SSe3SnTi in P3m1, trigonal, fixed SnGeSSe3 cell by DFT-PBE => density of electronic states g(E) within roughly 0.2 eV on either side of the Fermi level 0.099 states/eV per atom
MoO9W2 in Cmmm, orthorhombic, +0.75% uniaxial deformation along [001] by DFT-PBEsol => lattice parameter along the a axis 7.404 Å, unit-cell parameter b 12.79 Å, unit-cell edge length c 3.831 Å, ρ 5.562 g/cc, average nearest-neighbor distance 1.904 Å, smallest first-neighbour distance of oxygen 1.896 Å
Ge2N4Si in I-42d, tetragonal, [100] axis strained by +3%, remaining dimensions unchanged by DFT-PBE => average nearest-neighbor distance 1.798 Å, smallest first-neighbour distance of germanium 1.880 Å, distance from germanium to the furthest atom in its first coordination sphere 1.887 Å
GeSe, freestanding sheet by DFT-PBEsol => ionization potential (IP) 4.28 eV
ScInAlN3 in P3m1, on the lattice of ScGaAlN3 by DFT-PBEsol => low-frequency dielectric constant 23.4
Hf2Se4Te2Zr in C2/m, monoclinic, ε_biax = +3% in the (100) plane by PBE+D3(BJ) => distance from selenium to the furthest atom in its first coordination sphere 2.712 Å, strain along the (100) plane normal -1.212 %
Na4O8SSe in F222, orthorhombic, -1.2% uniaxial deformation along [100] by DFT-PBEsol => strain-induced change in total energy 0.368 meV per atom, stress along the uniaxial loading direction (positive for tension) -0.743 GPa
F6PbSi in R-3, rhombohedral, ε_biax = +0.5% in the (10-10) plane by HSE06@PBE => calculated lowest direct bandgap 7.401 eV
Fe2Ni2PdPt3 in Pmmm, orthorhombic by DFT-PBEsol => formation energy -0.15 eV per atom
HfNiSi2 in P4/mmm, tetragonal by WC => formation energy -0.49 eV per atom
NbO6Rb2Sb in Fm-3m, cubic by PET-OMAD-S (machine-learned potential) => volume per atom 13.1 Å^3/atom
Al2As4BGa in Cm, monoclinic by DFT-PBEsol (remark: doubtful: the result may have an error that comes from the set-up or the analysis) => mean radius of the first coordination shell around the arsenic site 2.329 Å